Computed values

| Crystal | Space group | System | Theory | Remark | Result |
|---|---|---|---|---|---|
| bare m-ZrO$_{2}$($\bar{1}$11) surface | - | ordered monolayer of the carboxylic acid C8H8O2 (R-COOH → RCOO* + H*, R = benzyl, H* on a surface anion), packing density 2.25 molecules/nm², 1 per supercell | r2SCAN+rVV10 on rev-vdW-DF2 geometries | this kind of calculation missed its lab check; such changes were mostly too negative | vacuum level shift ΔE$_{vac}$ on coating, excluding band bending -1.11 eV |
| TMS-functionalized α-cristobalite SiO$_{2}$(101) with 2.4 O-TMS and 2.4 OH per nm² | - | C atom (in a molecule with no bond to the surface; bonded to N and 2 C; C-N 1.37 Å, C-C 1.40 to 1.41 Å) of intact adsorbed benzotriazole, adsorbate coverage of 0.61 per nm² | PBEsol ΔSCF on r2SCAN+rVV10 geometries | not checked against measurements; one of several forms of this termination | core-level C 1s binding-energy shift (relative to C bonded to N and 2 C in gaseous benzotriazole, 1.38, 1.40 and 1.41 Å from its heavy neighbours) -0.70 eV |
| splitting of Mo(CO)6* into Mo(CO)5* and CO* on the Mo5Si3(110) surface with silicon as the outermost layer | - | - | RPBE//rev-vdW-DF2 | the reactant is unbound in this method, so this means little | barrier height from the adsorbed reactant to the transition state 1.47 eV |
| AlCl2F on Al-terminated ZrAl3(110) with the ZrAl₃-type (D0₂₃) structure | - | - | rev-vdW-DF2 | this method missed its lab check on binding energies | Gibbs adsorption energy within the harmonic approximation at 200 °C and 10 Pa -1.00 eV; Gibbs adsorption energy within the harmonic approximation at 300 °C and 10 Pa -0.74 eV; Gibbs adsorption energy within the harmonic approximation at 400 °C and 10 Pa -0.48 eV |
| monoclinic gallium(III) oxide | - | lithium interstitial defect complexed with zinc on the gallium site (Li$_{\mathrm{i}}$–Zn$_{\mathrm{Ga}}$), charge +1, spin 1/2, on the Ga site with 4 O at a mean 1.84 Å, about C1 symmetry, nucleus: Ga with 4 O at 1.82 to 1.88 Å, 3.12 Å from the atom with the most spin | PBEsol on HSE06 geometries | the isotropic part lacks core polarization | isotropic hyperfine parameter a(⁶⁹Ga) -31.9 MHz; anisotropic part (A∥ − a$_{iso}$)/2 of the ⁶⁹Ga hyperfine interaction 0.88 MHz |
| reaction SiCl4* → SiCl3* + Cl* on Si-terminated PtSi(011) (axes b < a < c) precovered with 5.7 Cl per nm² | - | A = 1.58 nm² | r2SCAN+rVV10//rev-vdW-DF2 | the same calculation in rev-vdW-DF2 missed its lab check on clean surfaces' barriers; the surface itself rearranges; the barrier may be too high, as the path starts above the reactants' lowest state; the saddle has no imaginary mode on a rigid slab; the layer rearranges into a higher form than its reference, and a lower one may exist | barrier height from the adsorbed reactant to the transition state 2.27 eV |
| prereaction complex for gas-phase formation of Ga(OH)$_{3}$ and CH$_{4}$ from Ga(CH$_{3}$)(OH)$_{2}$ and H$_{2}$O by protonolysis | - | spin-zero state | r2SCAN-D4//ωB97X-D3(BJ) | not checked against measurements | relative enthalpy at 298 K (vs. separated reactants) -53.8 kJ mol⁻¹ |
| zinc blende GaN with Be on 12.5% of the cation sites and Sn on 12.5% of the cation sites | - | stress-free, one quasi-random Ga36Be6Sn6N48 cell | PBEsol | the same calculation in HSE06 missed its lab check | theoretical E$_{g}$ (counting any defect levels) 1.31 eV |
| hexagonal lanthana | - | nickel on the lanthanum site (NiLa), charge -1, spin 1, about C3v symmetry, nucleus: La with 7 O at 2.35 to 2.82 Å, 5.38 Å from the atom with the most spin | HSE06 | hardly checked against measurements for such a metal; the isotropic part lacks core polarization | principal ¹³⁹La hyperfine coupling of smallest magnitude 0.32 MHz; principal ¹³⁹La hyperfine coupling of second-largest magnitude 0.32 MHz; largest-magnitude principal value of the ¹³⁹La hyperfine tensor 1.44 MHz |
| reaction of SiHCl$_{3}$ with CH$_{3}$SH to form SiHCl$_{2}$SCH$_{3}$ and HCl in the gas phase | - | - | ωB97X-D3(BJ) | - | r(Si–S) for the bond formed in the first product 2.09 Å; Mayer bond index for the Si-S bond formed in the first product 1.24; Hirshfeld charge of Si in the first product 0.31 e; length of the new hydrogen–chlorine bond in the second reaction product 1.28 Å; H–Cl Mayer bond order in the second product (new bond) 0.99 |
| the reaction Ti(C6H6)2(g) + 4 SiH2I2(g) → TiSi2(s) + 2 C6H6(g) + 2 SiHI3(g) + 2 H2(g) + 2 HI(g) | - | - | r2SCAN+rVV10//rev-vdW-DF2 | this method missed its lab check, putting depositions too far uphill | ΔE$_{rxn}$ (electronic) -0.40 eV; Gibbs free energy of reaction at 200 °C and 1 bar partial pressure of each gas -2.05 eV; Gibbs free energy of reaction at 300 °C and 1 bar partial pressure of each gas -2.37 eV; Gibbs free energy of reaction at 400 °C and 1 bar partial pressure of each gas -2.69 eV |
| ZnMgO$_{2}$ | Pmc2$_{1}$, No. 26 | chromium on the zinc site (CrZn), chemically ordered alloy | r2SCAN with HSE06 band edges | a further charge may be stable; this method missed its lab check | highest stable charge state 2 e; lowest stable charge state 0.00 e |
| reaction Al(EtCp)I2* → AlI2* + (EtCp)* on Al/Ir-terminated IrAl(110) | - | - | harmonic transition-state theory on optB88-vdW//rev-vdW-DF2 | the same calculation in rev-vdW-DF2 missed its lab check on barriers; further bonds break past the saddle | log10(k$_{rev}$/s⁻¹) at 300 °C, per site at unit coverages 7.3 |
| O vacancy near the interface of monoclinic HfO$_{2}$(001) on amorphous SiO$_{2}$ | - | interface 2, 0.8 Å deep in the monoclinic HfO$_{2}$ | r²SCAN | one site in one model; a lower state of another sort isn't counted; the same calculation in HSE06 missed its lab check | CTL (+2/+1) relative to the m-HfO$_{2}$ VBM 2.85 eV |
| rhombohedral germanium monotelluride | - | gold interstitial defect (Au$_{\mathrm{i}}$) | HSE06 | a lower state may be missing; this method missed its lab check | lowest stable charge state -1 e |
| Cu diffusion along the Ru(0001)/Ti-terminated TiN(111) coincidence interface | - | 16:13 surface unit cells, twist angle 13.9°, in-plane strain in TiN of 0.3% and 0.3% | RPBE | the same calculation in r2SCAN missed its lab check; an idealized interface | relative energy of substitutional Cu, referenced to the most stable Cu state there 0.00 eV; energy difference between the substitutional Cu–vacancy pair on Ru sites and the most stable state of Cu there 1.45 eV |
| amorphous In-Zn oxide (In:Zn = 2:1) | - | O atom (bonded to 4 In; 2.59 Å from the defect) at interstitial H (charge -1; as H on metal; nearest metals In at 1.9 Å, In at 1.9 Å, In at 2.5 Å, In at 3.1 Å and In at 3.4 Å) | r²SCAN | such values missed their lab check; a learned potential made the glass; the structure isn't a minimum in HSE06; usually not the lowest form at this charge; includes a lasting rearrangement of the glass | ¹⁷O C_Q 3.09 MHz; η$_{Q}$ 0.15 |
| wurtzite aluminum nitride | - | osmium on the aluminum site (OsAl), charge +2, spin 1/2, about Cs symmetry, nucleus: Os with 4 N at 1.87 to 2.01 Å, part of the defect and with the most spin | PBEsol on HSE06 geometries | transition-metal guests' couplings missed their lab check; the orbital term is left out, and may be large; the isotropic part lacks core polarization | axial part b of the ¹⁸⁹Os hyperfine interaction (A∥ = a$_{iso}$ + 2b) -69.5 MHz |
| a 2-atom Mg cluster on Si(100)-(2×1), with one H on each dimer atom | - | lowest flat-lying form | r2SCAN+rVV10 | - | shortest Mg-Mg distance in the cluster 3.11 Å; nearest-neighbour distance to surface H 2.87 Å; Bader charge transfer from the cluster to the support (positive when the cluster loses electrons) 1.26 e; Hirshfeld net spin population N↑ − N↓ of the cluster 0.0 μB; cluster–support adhesion energy, E$_{adh}$ (gas-phase cluster fixed in the adsorbed geometry as reference, positive for binding) 0.84 eV |
| amorphous mixed oxide of indium, gallium and zinc in the atomic proportions 5:1:6 | - | In atom (bonded to 6 O at 2.07 to 2.32 Å), quenched structure 5, no defects | HSE06 on r2SCAN geometries | such values missed their lab check, which had only other elements; a learned potential made the glass | ¹¹⁵In C_Q 198 MHz |
| alpha-aluminum oxide | R$\bar{3}$c, No. 167 | zirconium on the aluminum site complexed with yttrium on the aluminum site (ZrAl–YAl), charge -1, spin 1, about C1 symmetry, nucleus: Al with 6 O at 1.73 to 2.05 Å, 3.64 Å from the atom with the most spin | HSE06 | - | quadrupole coupling constant C$_{Q}$(²⁷Al) -11.1 MHz; quadrupolar asymmetry parameter η$_{Q}$ 0.31; net spin within the atom's Voronoi cell 0.004 electrons; s-orbital spin population in the atom's PAW sphere 0.002 electrons; p-projected spin magnetization within the atom's PAW sphere 0.002 electrons; integrated d spin density inside the atomic PAW sphere 0.001 electrons |
| gaseous GaMe2(PH3) | - | name: dimethyl(phosphine)gallium | PBE0-D3(BJ)//ωB97X-D3(BJ) | not checked against measurements | adiabatic electron affinity (AEA) with the anion as a loose complex of fragments 0.71 eV; E(neutral) − E(anion) at the optimised anion geometry (weakly bound fragments) 1.34 eV |
| surface reaction SiH$_{3}$Cl* → SiH$_{2}$Cl* + H* over NiSi(111) (Ni/Si termination) at a Me-amd coverage of 1.9 per nm² | - | 1.54 nm² cell, Me-amd: N,N'-dimethylacetamidinate | rev-vdW-DF2 | this method missed its lab check on clean surfaces' barriers; an adsorbed state may be short-lived; the layer rearranges into a higher form than its reference, and a lower one may exist; the search may have missed a lower arrangement of the layer; the barrier may be too low, as DFT didn't follow the whole path; getting through the layer probably has a higher barrier | barrier height from the adsorbed reactant to the transition state 0.14 eV |
| hydroxylated monoclinic-phase HfO$_{2}$($\bar{1}$11) slab with 2.3 on-top OH, 2.3 bridging OH and 2.3 H$_{2}$O per nm² | - | reaction O-H* + ZrCp(NMe2)3 → O-Zr(C5H5)(NMe2)2* + HNMe2 (first ligand exchange), surface supercell of 1.31 nm² | transition-state theory on HSE06-D3(BJ)//r2SCAN+rVV10 | r2SCAN+rVV10 missed its lab check on barriers | lg(k/s⁻¹), adsorbed state → TS, at 100 °C 10.3; lg(k/s⁻¹), adsorbed state → TS, at 200 °C 10.9; lg(k/s⁻¹), adsorbed state → TS, at 300 °C 11.3; lg(k/s⁻¹), adsorbed state → TS, at 400 °C 11.6 |